Simulation summary

compound	symmetry	theory	index of refraction	Δn
rhombohedral HoNa3Cl6	R3	r2SCAN, of the electrons alone, at long wavelengths	1.598	0.000
monoclinic Hf2Cl7	C2	r2SCAN, of the electrons alone, at long wavelengths	1.939	0.705